First-principles data

r2SCAN predicts that CaSnZn2O4 in Pmm2 has an average volume per atom of 16.0 Å^3/atom.
LDA gives Ir6SnGe in I-42m an electronic density of states near the Fermi level (within about 0.4 eV) of 0.720 states/eV per atom.